r²SCAN predicts that the (010) facet of O6SbSr2Y (P21/c, monoclinic) (8.8 Å film) has a CBM depth below vacuum of 3.12 eV.
LDA+SOC gives a sheet of SbSe2 (C2/m, monoclinic) (2 layers) a CBM depth below vacuum of 4.35 eV.
HSE06+D3(BJ) gives a sheet of Bi3InSb2Te9 (Cm, monoclinic) (2 layers) (remark: doubtful) a CBM depth below vacuum of 4.60 eV.
HISS+SOC gives the (100) facet of AlIn2PSb2 (I-4m2, tetragonal) (4.4 Å film) a CBM depth below vacuum of 3.68 eV.
HSE06 predicts that the (11-20) facet of ordered Ba0.5Sr0.5Te (R-3m, rhombohedral) (9.6 Å film) has a CBM depth below vacuum of 2.22 eV.
PBEsol gives a neutral Ni-on-Pt antisite in a sheet of NiO8Pt3 (36-atom cell) a CBM depth below vacuum of 6.48 eV.
HSE06 gives the (110) facet of strontium tungstate (SrWO4) (Cmc21, orthorhombic) (11.2 Å film) a CBM depth below vacuum of 2.39 eV.
LDA predicts that the (001) facet of OS2Y2 (P21/c, monoclinic) (10.1 Å film) has a CBM depth below vacuum of 3.81 eV.
r²SCAN gives the (010) facet of Al4As4GaP (Cm, monoclinic) (8.0 Å film) a CBM depth below vacuum of 4.07 eV.
PBEsol gives the (10-10) facet of Be3Cd2Se3Te3Zn (P31m, trigonal) (18.3 Å film) a CBM depth below vacuum of 3.82 eV.
HSE06 gives the (110) facet of lithium aluminum selenide (LiAlSe2) (I-42d, tetragonal) (8.3 Å film) a CBM depth below vacuum of 2.94 eV.
WC predicts that the (11-20) facet of Cd2S3TeZn2 (R3m, rhombohedral) (6.1 Å film) has a CBM depth below vacuum of 3.67 eV.